First-principles data

Formula & Symmetry & Theory & Remark & Computed band gap Eg [eV] \\
\hline
CuCdGaS3 & I-42d & HSE06 & - & 1.85 \\
LiNH₂ (lithium amide) & P-42₁m & vdW-DF3-opt2 & - & 3.52 \\
neodymium protactinium oxide NdPa₄O₁₀ & R-3m & r2SCAN & 4f levels left out & 0.00 \\
francium lanthanum fluoride FrLaF₄ & Pnma & HSE06 & - & 8.21 \\
strontium bismuth oxide Sr₂Bi₂O₅ & P2₁/m & HSE06 & - & 3.27 \\
Sc₂Te₃ (scandium(III) telluride) & R-3m & r²SCAN+rVV10 & - & 0.72 \\
LiZnCl3 & R-3 & HSE06 & - & 5.84 \\
MgSi₂B₁₂ & C2/m & r2SCAN & - & 2.04 \\